Computed values

1. diamond cubic Si [Fd-3m], B on Si's site next to interstitial O, charge -1, C1 but nearly Cs symmetry, local vibrational mode: the 2nd highest of 5: PBEsol at r2SCAN's lattice vibrational wavenumber in the harmonic approximation using a cell with 64 sites and a single k point 671 cm^-1
2. a-SiO2 terminated by OH at an areal density of 4.1 nm⁻², band of the antisymmetric C-H stretch of CH3 bonded to C (4 modes per cell) at the reacting site after the step O-H* + O-Hf(NEtMe)3* → (O)2Hf(NEtMe)2* + HNEtMe (earlier: Hf(NEtMe)4 binds at O-H and loses NEtMe as HNEtMe), 1.5 nm² supercell: GGA-PBEsol (remark: such values missed their lab check in r2SCAN+rVV10; one small patch, and a learned potential made the glass; the product may have lower forms) harmonic vibrational frequency (intensity-weighted average) 3033 cm^-1
3. gaseous YBr3⁻, doublet, anion of: yttrium tribromide: ωB97X-D3(BJ) harmonic vibrational wavenumber (mode 1 of 6, in increasing order) 32 cm^-1, harmonic vibrational wavenumber (mode 2 of 6, in increasing order) 44 cm^-1, harmonic vibrational wavenumber (mode 3 of 6, in increasing order) 47 cm^-1, harmonic vibrational wavenumber (mode 4 of 6, in increasing order) 185 cm^-1, harmonic vibrational wavenumber (mode 5 of 6, in increasing order) 252 cm^-1, harmonic vibrational wavenumber (mode 6 of 6, in increasing order) 253 cm^-1
4. hydroxylated monoclinic HfO2(-111), with 2.3 terminal OH and 2.3 bridging OH per nm², band of the bend of CH bonded to two C (mixed with the bend of NH bonded to C and Hf; C-C stretch of CH bonded to two C; the 3rd highest in wavenumber of 9 such; one mode per cell) at the reacting site after the step OH* + aniline → NHPh* + H2O, 1.3 nm² cell: r2SCAN+rVV10 (remark: such values missed their lab check in r2SCAN+rVV10; the product may have lower forms) harmonic frequency 1343 cm^-1, harmonic wavenumber after deuteration (H → D) 1061 cm^-1
5. β-Si3N4(0001) with surface densities of 6.0 nm⁻² for NH2 and 6.0 nm⁻² for NH, band of the rock of NH2 bonded to Si (the lower in wavenumber of 2 such; one mode per cell) at the reacting site after the step N-MoF5* + NH3 → N-MoF4(NH2)* + HF (earlier: MoF6 binds at N-H and loses F as HF; one surface proton had also moved), 1.5 nm² supercell: GGA-PBEsol (remark: such values missed their lab check in r2SCAN+rVV10; the product may have lower forms; less sure, as it couples to atoms that were held) harmonic frequency 724 cm^-1
6. corundum (aluminum oxide), C-O pair (C_{Al}–O_{i}), charge -3, C1 symmetry, local vibrational mode: the highest of 3, shared by the defect's O and C: PBEsol at r2SCAN's lattice (remark: its lab check passed, but had no case like this) harmonic vibrational frequency 1617 cm^-1
7. ordered Hf0.5Zr0.5O2 [Pc], C replacing O (C_{O}), polar orthorhombic phase, Hf and Zr in alternate (001) planes, charge -2, at a 4-fold site of O, C1 symmetry, local vibrational mode: the only one: HSE06 at r2SCAN's lattice (remark: its lab check passed, but had no case like this) harmonic vibrational frequency 849 cm^-1
8. gaseous TaF2⁺, triplet, cation of: tantalum difluoride: ωB97X-D3(BJ) harmonic vibrational wavenumber (mode 1 of 3, in increasing order) 151 cm^-1, harmonic vibrational wavenumber (mode 2 of 3, in increasing order) 759 cm^-1, harmonic vibrational wavenumber (mode 3 of 3, in increasing order) 779 cm^-1
9. Ge(100)-(2×1):H,OH (one of each per dimer, OH at the same end of every dimer in a row), band of the twist of CH2 bonded to C and N (mixed with the rock of CH3 bonded to C; the lower in wavenumber of 2 such; 2 modes per cell) at the reacting site after the step O-H* + Hf(NEtMe)4 → O-Hf(NEtMe)3* + HNEtMe, 1.3 nm² supercell: rev-vdW-DF2 (remark: the product may have lower forms) harmonic vibrational frequency (intensity-weighted average) 1249 cm^-1
10. 4H-silicon carbide [P63mc], As-O pair (As_{Si}–O_{i}), 4H polytype, charge -1, Cs symmetry, local vibrational mode: the only one, mostly of atoms other than the defect's O, in a phonon gap: RPBE at r2SCAN's lattice (remark: its lab check passed, but had no case like this) harmonic vibrational frequency 629 cm^-1